First-principles data

Crystal, Case, Functional, Remark, Result
"RuAl(110) (CsCl prototype) with randomly placed, subsequently annealed O atoms at an areal density of 8.0 per nm²", "configurational average (2 samples), supercell area A = 101 Å²", LAK + Boltzmann transport, the same calculation in r2SCAN missed its lab check on pure metals, "diffuseness 1 - p of electron scattering (share of drift momentum lost, 0 if specular) 0.756; added resistivity times thickness per surface of a thick film (averaged over current directions) 8.28 μΩ cm nm; added resistivity times thickness per surface of a thick film (current along [001]) 4.31 μΩ cm nm; added resistivity times thickness per surface of a thick film (current along [1-10]) 12.24 μΩ cm nm"
the reaction PH3* → PH2* + H* on Mo(110), -, optB88-vdW//rev-vdW-DF2, "the same calculation in rev-vdW-DF2 missed its lab check; no saddle, as the path falls straight to the products; a reactant or product has no intact minimum; further bonds break past the saddle", energy of the proposed path's top relative to the gas-phase reactant -1.60 eV
substitutional boron impurity on a host site 0.7 Å below the stepped (211) face of rhodium, optimized geometry has B off its nominal site, r2SCAN+rVV10 on rescaled rev-vdW-DF2 geometries, "the same calculation in rev-vdW-DF2 missed its lab check on pure metals; the slab may have a lower magnetic state; metastable, as a structure with a displaced host atom lies lower", "substitution energy (B taken from gaseous BH3 minus 3/2 H2, Rh returned to solid Rh) -0.88 eV; segregation energy (from the like site 4.5 Å deep, negative if this site is favored) -1.04 eV"
clean Ru(0001) surface, "HfCl4 adsorbed on a full inhibitor layer of HCOOH (bound by HCOOH → CHO2* + ½ H2; 7.6 per nm²), 1.57 nm² supercell, gas pressure 10 Pa", transition-state theory on rev-vdW-DF2//r2SCAN+rVV10, not checked against measurements; with estimated vibrations, "log10 of the equilibrium fractional coverage by the intact molecule, ignoring reactions (250 °C) -7.3"